Calculated properties

With r2SCAN, we obtain for TiTcSb (I4/mmm) a formation energy of -0.4 eV per atom.

With r2SCAN+rVV10, we obtain for RbHS (P21/m) a density of 2.56 g/cm³, an energy above competing phases of 13 meV/atom and a cohesive energy of 3.00 eV/atom.